crystal & symmetry & method & result \\
\hline
MgRuSi & Pnma & DFT-r2SCAN & average Bader charge of Mg 1.61 e; average Bader charge of Ru -1.61 e; average Bader charge of Si 0.00 e \\
Zr$_{2}$FeIn & P4/mmm & DFT-r2SCAN & zirconium 4d occupation number per atom 3.1; band center ε_4d − E$_{F}$ of occupied Zr states -2.05 eV; iron 3d occupation number per atom 6.8; band center ε_3d − E$_{F}$ of occupied Fe states -2.02 eV; indium 5s occupation number per atom 1.1; band center ε_5s − E$_{F}$ of occupied In states -6.24 eV \\
BaSrCu$_{10}$ & Pmmm & DFT-r2SCAN & lightness (L*) 81; CIE 1976 a* coordinate 1; CIELAB b* (+ yellow, − blue) 5; metric chroma C*$_{ab}$ 5 \\
Sc6Hf2Zr & P-6m2 & DFT-r2SCAN & magnetization 0.14 T; spin polarisation P(E$_{F}$) -7 % \\
Ti$_{2}$PdC & R-3m & DFT-r2SCAN & wavelength at the reflectance minimum 580 nm; dip reflectance 42 % \\
FrEuMo2O8 & P-3m1 & r²SCAN+U & hole effective mass in the ab plane 16 m_0 \\
Sr$_{3}$Pd$_{3}$Zn$_{8}$ & Immm & DFT-r2SCAN & imaginary part of the dielectric constant due to interband transitions at 0.5 eV 87; imaginary part of the dielectric constant due to interband transitions at 0.75 eV 46; imaginary part of the dielectric constant due to interband transitions at 1 eV 31; imaginary part of the dielectric constant due to interband transitions at 1.25 eV 22; imaginary part of the dielectric constant due to interband transitions at 1.5 eV 19; imaginary part of the dielectric constant due to interband transitions at 2 eV 13 \\
trigonal ZnB2C8N8 & P-3m1, trigonal & r²SCAN+rVV10 & nitrogen 2p occupation number per atom 3.6; band center ε_2p − E$_{VBM}$ of occupied N states -1.61 eV \\